[r²SCAN+rVV10] Cs2MgMnCl6 (I4/mmm), Br substituting for Cl, 1 in 18: computed widest gap near the Fermi level = 3.605 eV, computed gap between filled and empty levels = 3.605 eV
[r2SCAN meta-GGA] cubic ordered Sc0.75In0.25N (Pm-3m, #221): computed widest gap near the Fermi level = 0.836 eV, computed gap between filled and empty levels = 0.836 eV
[HSE06 hybrid DFT] monoclinic AuO2Sr (C2/m, #12), neutral strontium vacancy (V_Sr), cell size N_atoms = 24: computed widest gap near the Fermi level = 2.960 eV, computed gap between filled and empty levels = 0.000 eV
[HSE06 hybrid DFT] reidite (ZrSiO4) (I41/a), Mg substituting for Zr, 1 in 8: computed widest gap near the Fermi level = 5.150 eV, computed gap between filled and empty levels = 0.016 eV, net spin moment of the cell = 2 μB, largest spin moment on one atom = 0.262 μB; vs expt.: undoped ZrSiO4 (amorphous): band gap = 6.0 eV
[r²SCAN0] monoclinic S2Si (P21/c, #14), substitutional indium impurity at the silicon site (In_Si), 6.25% In-doped: computed widest gap near the Fermi level = 3.660 eV, computed gap between filled and empty levels = 1.187 eV, net spin moment of the cell = 1 μB, largest spin moment on one atom = 0.451 μB
[HSE06 hybrid DFT] tetragonal FrLiO4W (I-4, #82): computed widest gap near the Fermi level = 5.972 eV, computed gap between filled and empty levels = 5.972 eV
[HSE06 hybrid DFT] rhombohedral ordered Mg0.25Cd0.75S0.5Se0.5 (R3m, #160): computed widest gap near the Fermi level = 1.830 eV, computed gap between filled and empty levels = 1.830 eV
[r2SCAN meta-GGA] orthorhombic CdCsKPb (Ama2, #40), substitutional indium impurity at the lead site (In_Pb), 1 out of 8: computed widest gap near the Fermi level = 0.286 eV, computed gap between filled and empty levels = 0.286 eV
[HSE06 hybrid DFT] tetragonal BeMgO4Zn2 (I-42m, #121): computed widest gap near the Fermi level = 3.968 eV, computed gap between filled and empty levels = 3.968 eV
[HSE06+D3(BJ)] rhombohedral ordered Sb2Se0.5Te2.5 (R3m, #160): computed widest gap near the Fermi level = 0.463 eV, computed gap between filled and empty levels = 0.463 eV
[HSE06 hybrid DFT] tetragonal AgGaHg2Se4 (I-42m, #121), neutral gallium self-interstitial (Ga_i), cell size N_atoms = 32: computed widest gap near the Fermi level = 0.653 eV, computed gap between filled and empty levels = 0.000 eV
[r2SCAN meta-GGA] orthorhombic ordered YSc1.5In0.5N3 (Pmmm, #47), substitutional silicon impurity at the indium site (Si_In), 1 out of 4: computed widest gap near the Fermi level = 0.977 eV, computed gap between filled and empty levels = 0.000 eV